DFT results

formula; case; method; remark; bond length of the newly formed Cl–Mo bond in the product state [Å]; bond length of the newly formed Nb–O bond in the product state [Å]
bare α-MoO3(010); ligand transfer O* + NbCl5 → O-NbCl4* + Cl*, which hands Cl to a top Mo atom (originally bonded to 6 O), 1.29 nm² cell; r2SCAN+rVV10; the slab may be too thin; 2.34; 2.04